First-principles data

When a Ga atom (bonded to 4 O; 3.82 Å from the defect) at interstitial H (charge -1; as a hydroxyl; nearest metals In at 2.7 Å, In at 2.9 Å, Ga at 3.1 Å, Ga at 3.2 Å and In at 3.2 Å) in amorphous In-Ga-Zn oxide (In:Ga:Zn = 1:2:1) is calculated with LAK on r2SCAN geometries (remark: such values missed their lab check; a learned potential made the glass; metals trap two of the electrons, and in HSE06 such forms are almost never as stable as charge +1; includes a lasting rearrangement of the glass), the C_Q(⁷¹Ga) is 18.2 MHz.
We ran TASK on O vacancy with added H near the amorphous HfO2/amorphous SiO2 interface (within non-crystalline SiO2, 1.5 Å from interface no. 1) (remark: one site in one model; a metastable level in HSE06; the same calculation in HSE06 missed its lab check) and found that its (+1/0) charge transition level above the VBM of amorphous HfO2 is 4.39 eV.
When the reaction Si2H6(g) + H* → SiH3* + SiH4(g) (exchange with a surface group; the molecule's Si atom gives one of its own H atoms to the leaving group, and takes the surface's) at a surface Sn atom next to Ge on hydrogen-passivated germanium (001) surface with 2×1 periodicity (A = 2.56 nm² per surface cell) is calculated with transition-state theory on RPBE//r2SCAN+rVV10 (remark: not checked against measurements), the log10 r (r in s⁻¹ per free site), from the gas phase at 1 Torr and 300 °C is -14.4, the log10 r (r in s⁻¹ per free site), from the gas phase at 1 Torr and 400 °C is -11.9 and the log10 r (r in s⁻¹ per free site), from the gas phase at 1 Torr and 500 °C is -10.0.
We ran optB88-vdW//rev-vdW-DF2 on Al(CH3CH(CH2)CH3)(acac)* → Al(acac)* + CH3CH(CH2)CH3* on the Al/Ru-terminated RuAl(110) surface (acac: acetylacetonate) (remark: the same calculation in rev-vdW-DF2 missed its lab check) and found that its transition-state energy relative to the adsorbed reactant is 1.09 eV.
When the aqueous cleavage of the Si-N bond of Si(SiH3)3-NHSiH3 (a cluster model of silicon-rich nitride) by water (helped by H3PO4) (3 additional explicit water molecules, 1 M etchant, direct pathway without adduct formation) is calculated with ωB97M-V/SMD//B3LYP-D4 (remark: this method missed its lab check; ωB97M-V's Si-N barriers are far below those from measured etch rates), the ΔG‡ component at 25 °C from the electronic energy in vacuum is -58.1 kJ mol⁻¹, the implicit solvation contribution to the free energy barrier at 25 °C is 35.7 kJ mol⁻¹, the zero-point correction to the Gibbs free energy barrier at 25 °C is 3.4 kJ mol⁻¹, the thermal enthalpy term ΔH‡_therm of the Gibbs energy of activation at 25 °C is -0.8 kJ mol⁻¹ and the −TΔS‡ at 25 °C is 59.3 kJ mol⁻¹.
When InSb (F-43m) at a substitutional Zn doping level of 9.0×10²⁰ cm⁻³ (In-site dopant fraction x = 6.25%) (periodic impurity array (q = 0), undoped r2SCAN+rVV10 latt. params., w/o SOC) is calculated with r2SCAN (remark: the same calculation in HSE06 missed its lab check), the theoretical bandgap shift of the undoped host with the same number of holes and a uniform compensating background is 0.008 eV, the increase in the absorption threshold energy on adding the same number of holes to the undoped host in jellium is 0.621 eV, the hole optical mass in the jellium-doped pure host at equal carrier density is 0.404 m_0 and the ħω_p (unscreened, undoped host with jellium background, equal hole density) is 1.75 eV.
We ran binary-encounter-Bethe (BEB) theory on G0W0 levels//ωB97X-D3(BJ) on gaseous BMe3(NCMe) (name: (acetonitrile)trimethylboron) (remark: not checked against measurements) and found that its incident electron energy at maximum ionization cross section is 71 eV.
We ran harmonic transition-state theory on rev-vdW-DF2 on the reaction Mo(CH2CHCH2)Cp(CO)2* → Mo(CH2CHCH2)Cp(CO)* + CO* on Mo(321) precovered with 1.8 CH2CHCH2 per nm² (1.67 nm² cell) (remark: this method missed its lab check on clean surfaces' barriers; the layer rearranges into a higher form than its reference, and a lower one may exist; the search may have missed a lower arrangement of the layer; may be too fast, as any rise to the separated fragments isn't counted) and found that its log10 γ (reaction probability per gas-phase collision with the surface, no blocking by the layer, 300 °C) is 0.0.
We ran harmonic transition-state theory on rev-vdW-DF2 on the loss of one H atom from adsorbed HCHO to the Ru(0001) surface, leaving HCO* and H*, at a CO precoverage of 9.8 per nm² (in-plane cell area 1.02 nm²) (remark: this method missed its lab check on clean surfaces' barriers) and found that its log10 of the forward rate constant in s⁻¹ at 200 °C is 9.7, its log10 of the forward rate constant in s⁻¹ at 300 °C is 10.2, its log10 of the forward rate constant in s⁻¹ at 400 °C is 10.5 and its log10 of the reverse rate constant in s⁻¹ at 300 °C, per site at unit coverages is 6.2.
When N_O–Ti_Hf in HZO [Pc, #7] (alloy with ordered site occupancies, energetically preferred defect structure taken separately for each charge) is calculated with r2SCAN (remark: not checked against measurements), the transition level ε(+3/+1) measured from the VBM is 1.18 eV, the pressure coefficient of ε(+3/+1) − EV is -7 meV/GPa and the d[EC − ε(+3/+1)]/dP is 20 meV/GPa.
When diffusion of carbon atoms along the Σ9 coincidence-site-lattice symmetric tilt boundary (114)[1-10] in fcc iridium is calculated with r2SCAN (remark: this method missed its lab check), the Em of interstitial C along [1-10] is 0.77 eV and the Em of interstitial C along [22-1] is 2.33 eV.
When the perovskite compound AgTaO3 (relaxed to zero stress, R-3c symmetry, referred to the pseudocubic cell with a ≤ b ≤ c) is calculated with LDA (remark: the same calculation in r2SCAN+rVV10 missed its lab check; the soft mode is very sensitive to the pseudopotentials), the soft-mode fraction of the ionic dielectric constant along a is 0.44 and the fractional soft-mode contribution to ε_ion along b is 0.44.
When a surface O atom (bonded to Pt, and to C of the adsorbate; 0.9 Å above the adsorbate-free surface's top heavy atom) beside reacted pyridine (split into C5H4N (on O and Pt) and H (on Pt)) on O-covered Pt(111) (0.25 ML, fcc sites, 2×2) (adsorbed at an areal density of 0.94/nm²) is calculated with RPBE ΔSCF on r2SCAN+rVV10 geometries (remark: its lab check passed, but had no case like this; other products may be lower), the O 1s binding energy (referenced to the Fermi level, calibrated to one measured line) is 530.55 eV.
When RhF6 + HCl → RhClF5 + HF (gas-phase protonolysis) is calculated with ωB97X-D3(BJ), the d(Rh–Cl) of the new bond in the first product is 2.37 Å, the Mayer bond order of the first product's new rhodium–chlorine bond is 0.64, the partial atomic charge (Hirshfeld) on Rh in product 1 is 0.86 e, the H-F distance (new bond, second product) is 0.93 Å and the Mayer bond order (MBO) of the newly formed H–F bond in the second product is 0.97.
We ran r2SCAN with half a core hole on the mean spectrum of 8 random O atoms in amorphous ternary oxide containing indium and zinc in a mole ratio of 2 to 1 (non-defective cell, melt-quench realization 4, spectrum broadened by 1 eV, photon energies calibrated using the experimental ZnO peak) (remark: not checked against measurements; a learned potential made the glass) and found that its oxygen K-edge photoabsorption cross section at peak 1 of 2 is 1.08 Mb and its O K-edge absorption cross section at the 2nd of 2 peaks is 0.88 Mb.
When interstitial Re in amorphous W39Si23N38 (relaxed from the largest voids, site-averaged) is calculated with PBEsol on r2SCAN geometries (remark: not checked against measurements; a learned potential made the glass; the glass settled further at some sites), the formation energy in the Re-rich limit (bulk Re reference) is 0.54 eV.
When wurtzite AlN with Ca on 16.7% of the cation sites and Hf on 16.7% of the cation sites ((0001) film at -1% biaxial strain, one quasi-random Al32Ca8Hf8N48 cell, lowest unconstrained path found for polarization reversal in 48 formula units) is calculated with PBEsol (remark: not checked against measurements), the polarization reversal barrier is 42.6 meV per formula unit.
When a C dangling bond (backed by three C) with added H near the interface of SiO2 on diamond(111) (0.9 Å into the diamond from interface 1) is calculated with HSE06 (remark: one site in one model), the total spin magnetic moment (q = 0) is 0.00 μB.
When solid Cr(C6H5Cl)(CO)3 (C6H5Cl has SMILES Clc1ccccc1) (molecular solid, space group P212121, 4 formula units in the primitive cell) is calculated with r2SCAN-D4//rev-vdW-DF2 (remark: the same calculation in rev-vdW-DF2 missed its lab check on differences between like compounds), the electronic sublimation energy (no vibrational corrections) is 104.7 kJ mol⁻¹, the ΔH_sub(298 K) is 98.7 kJ mol⁻¹ and the DFT-D4 dispersion term in the electronic sublimation energy is 52.2 kJ mol⁻¹.
When the gas-phase oxidative addition Ru(acac)2(CO) + N2H4 → Ru(acac)2(NH2)2(CO) (acac: acetylacetonate) is calculated with r2SCAN-D4//ωB97X-D3(BJ) (remark: the same calculation in ωB97M-V missed its lab check on transition metals' reaction enthalpies; a species has a lower, rearranged form), the ΔH_rxn at 298 K is -63.0 kJ mol⁻¹.
We ran r2SCAN+rVV10 on the reaction O-H* + O-Al(OH)2* → (O)2Al(OH)* + H2O (condensation; following O-H* + AlMe3 → O-AlMe2* + CH4 and then O-AlMe2* + H2O → O-AlMe(OH)* + CH4 and then O-AlMe(OH)* + H2O → O-Al(OH)2* + CH4; the grafted Al is bonded to one O and one OH of the surface) on amorphous SiO2 with 4.1 OH per nm² (1.45 nm² cell) (remark: one patch of a glass that a learned potential made) and found that its highest occupied level of the slab relative to the vacuum level after the reaction and removal of any gaseous product is -7.86 eV, its vacuum-referenced LUMO level of the slab after the step and desorption of any gaseous product is -2.04 eV and its Δμz per cell (z outward, surface after the step minus surface before, any gaseous product removed) is 0.25 e Å.
We ran BEEF-vdW on rev-vdW-DF2 geometries on an ordered monolayer of the sulfonic acid C6H6O3S (R-SO3H → RSO3* + H*, R = phenyl, H* on a surface anion) on bare wurtzite ZnO(10-10) (remark: not checked against measurements; a small difference, which magnifies errors) and found that its reaction energy ΔEr per molecule inserted into the monolayer (from 2.39 to 2.98 molecules/nm², negative if downhill) is -2.8 eV and its reaction energy ΔEr per molecule inserted into the monolayer (from 2.98 to 3.98 molecules/nm², negative if downhill) is -1.6 eV.
We ran r2SCAN molecular dynamics on one impact of a neutral 25 eV Ar atom on (0001) surface of β-Si3N4 bearing 6.0 NH2 and 6.0 NH per nm², with 4.0 NH2 per nm² replaced by F (θ = 0°, aim point 0.1 Å from the topmost Si atom, impact parameters 0.54 Å to H at 0.8 Å above the top and 0.95 Å to N at the top, T = 0 K, depth positive below the host's topmost atom and negative above) (remark: the total energy wasn't well conserved; one trajectory, not a mean) and found that its projectile kinetic energy Ek at time 1.2 fs is 25.01 eV, its projectile kinetic energy Ek at time 7.1 fs is 24.95 eV, its projectile kinetic energy Ek at time 13 fs is 24.20 eV, its projectile kinetic energy Ek at time 19.1 fs is 20.31 eV, its projectile kinetic energy Ek at time 26.2 fs is 13.65 eV and its projectile kinetic energy Ek at time 34.8 fs is 9.58 eV.
We ran RPBE at r2SCAN's lattice on Si_La–H_i in hexagonal lanthanum oxide [P-3m1, #164] (charge 0, Cs symmetry, local vibrational mode: the highest of 7) and found that its ω_harm (70-site cell, 1 k-point) is 1066 1/cm.